PET-MAD-S 1.6 (machine-learned potential) run on Ti7AlN2 (Fm-3m) finished: longitudinal speed of sound in a polycrystal = 7.136 km/s, transverse speed of sound in a polycrystal = 3.587 km/s, elastic Debye temperature = 494.9 K